Calculated properties

Q: What does r²SCAN-L give for Bi-I (remark: doubtful)?
A: The mean density of states in a window of roughly ±0.4 eV centred on EF is 0.160 states/eV per atom.